We ran r²SCAN+rVV10 on CuFeO(OH)2F (Cc) and found that its magnetic moment is 0.00 Bohr magnetons per atom.
When Cs3PaO4 (No. 119) is calculated with r2SCAN, the average volume per atom is 24.0 Å^3/atom.